First-principles data

- GaSe, doped with 10^16.55 cm⁻³ P, grown at 900 °C with anion share 1: our DFT code (r2SCAN) log10 of the holes per cm³ 16.02, log10 of the compensating charge per cm³ 14, log10 of the solubility per cm³ 18.24, supersaturation -0.489 eV
- 4H-SiC crystal grown in hydrogen (10^−1 bar, 1350 °C, anion share 1) with Al incorporated at 10^18.8 cm⁻³: VASP (PBEsol with hybrid band edges) (remark: hydrogen from H2 or its compound with the anion, whichever gives it the lower chemical potential) log10 of the holes per cm³ 16.47, acceptor level 0.354 eV, log10 of the compensating charge per cm³ 15.29, supersaturation -0.0579 eV
- Ge, doped with 10^19.8 cm⁻³ Ga, grown at 900 °C: VASP (PBEsol with hybrid band edges) log10 of the holes per cm³ 19.80, acceptor level 0.00817 eV
- WS2, doped with 10^20.4 cm⁻³ Nb, grown at 600 °C with anion share 0.3 and 10^−3.5 bar of hydrogen, annealed at 425 °C: VASP (PBEsol with hybrid band edges) (remark: hydrogen from H2 or its compound with the anion, whichever gives it the lower chemical potential) log10 of the holes per cm³ 19.84, supersaturation 0.354 eV